DFT results

- WSr$_2$O$_5$ [C2/m]: DFT (PBEsol) average first-shell bond length around the Sr site 2.444 Å